formula, space group, method, result, measured
monoclinic KTeO2F, P21/c, r²SCAN shifted to the HSE06 gap, "refractive index (589 nm, 51° from c) 1.72; index of refraction at 589 nm along a principal axis tilted 26° from a 1.81; refractive index for 589 nm light polarised parallel to the b-axis 1.81", -
Li2Mo3S4, P1, r²SCAN shifted to the HSE06 gap, index of refraction at 589 nm along a principal axis tilted 55° from a 3.82; index of refraction at 589 nm along a principal axis tilted 41° from a 3.95; principal refractive index at 589 nm (25° from b) 3.96, -
tetragonal MgSb2O4, P42/mbc, r²SCAN shifted to the HSE06 gap, refractive index at 589 nm (E ⊥ c) 2.10; index of refraction along c at a wavelength of 589 nm 2.16, -
monoclinic lithium metagermanate, C2/m, r²SCAN shifted to the HSE06 gap, refractive index along c* at a wavelength of 589 nm 1.77; refractive index for 589 nm light polarised parallel to the b-axis 1.81; na(589 nm) 1.81, "Li2GeO3 (orthorhombic, Cmc21): refractive index 1.73 (at 589 nm)"
trigonal Ra3CdTa2O9 (radium cadmium tantalum oxide), P-3m1, r²SCAN shifted to the HSE06 gap, refractive index at 589 nm (E ⊥ c) 2.10; index of refraction along c at a wavelength of 589 nm 2.09, -
Ba2LaGaS5, Cmc21, r²SCAN+rVV10 shifted to the HSE06 gap, na(589 nm) 2.44; refractive index for 589 nm light polarised parallel to the b-axis 2.37; index of refraction along c at a wavelength of 589 nm 2.37, -
tetragonal RbLaSiC4N8, I-4, r²SCAN shifted to the HSE06 gap, refractive index at 589 nm (E ⊥ c) 1.88; index of refraction along c at a wavelength of 589 nm 1.63, -
orthorhombic Au3La4O4Cl, Amm2, r²SCAN shifted to the HSE06 gap, na(589 nm) 5.91; refractive index for 589 nm light polarised parallel to the b-axis 4.07; index of refraction along c at a wavelength of 589 nm 3.63, -
rhombohedral HfNa2Te3O12, R-3m, r²SCAN shifted to the HSE06 gap, refractive index at 589 nm (E ⊥ c) 1.78; index of refraction along c at a wavelength of 589 nm 1.84, -
tetragonal Ag2CuVTe4 (silver copper vanadium telluride), P-42m, r²SCAN+rVV10 shifted to the HSE06 gap, refractive index at 589 nm (E ⊥ c) 3.03; index of refraction along c at a wavelength of 589 nm 3.93, -
orthorhombic AmP3O9, C2221, r²SCAN shifted to the HSE06 gap, na(589 nm) 1.62; refractive index for 589 nm light polarised parallel to the b-axis 1.62; index of refraction along c at a wavelength of 589 nm 1.59, -
tetragonal KLi2VO4 (potassium lithium vanadium oxide), I-42m, r²SCAN shifted to the HSE06 gap, refractive index at 589 nm (E ⊥ c) 1.84; index of refraction along c at a wavelength of 589 nm 1.88, -